compound & symmetry & functional & formation energy per atom [eV atom⁻¹] \\
\hline
Ir8ZnAl7 & Pm-3m & r2SCAN meta-GGA & -0.97 \\